formula	symmetry	system	method	result
monoclinic AuAlS2	#13	-	PET-OMat-S+D3(BJ) (machine-learned potential)	frequency of the lowest Γ-point optical mode (negative values denote imaginary frequencies) 44.44 1/cm
LaSO	I4/mmm	-	r2SCAN	frequency of the lowest Γ-point optical mode (negative values denote imaginary frequencies) 85.47 1/cm; mean κ_lat (T = 300 K) 9.185 W/mK; κ_L perpendicular to c at 300 K 12.03 W/mK; c-axis κ_lat at 300 K 3.490 W/mK; orientation-averaged phonon thermal conductivity at 300 K for isotopically pure material 9.225 W/mK
Sn2GePb5	R3m	-	PBEsol	frequency of the lowest Γ-point optical mode (negative values denote imaginary frequencies) 14.80 1/cm
InGa3Te2S2	P3m1	-	LDA	frequency of the lowest Γ-point optical mode (negative values denote imaginary frequencies) 17.85 1/cm
trigonal V6CN2	#149	-	PET-OMAD-S (machine-learned potential)	frequency of the lowest Γ-point optical mode (negative values denote imaginary frequencies) 170.2 1/cm
Lu8Si5C	I-4	on the lattice of Sc8Si5C	r2SCAN	frequency of the lowest Γ-point optical mode (negative values denote imaginary frequencies) 60.13 1/cm
hexagonal AuInSn	#186	-	PBEsol	frequency of the lowest Γ-point optical mode (negative values denote imaginary frequencies) 34.30 1/cm; phonon-limited basal-plane resistivity at 300 K 18.64 μΩ cm; c-axis electron-phonon resistivity at 300 K 26.31 μΩ cm; λ_ep 0.865; electron mean free path λ (300 K) 5.204 nm
orthorhombic ZrTiHf2O8	#21	-	PBEsol	frequency of the lowest Γ-point optical mode (negative values denote imaginary frequencies) 94.85 1/cm; mean κ_lat (T = 300 K) 7.632 W/mK; orientation-averaged phonon thermal conductivity at 300 K for isotopically pure material 7.659 W/mK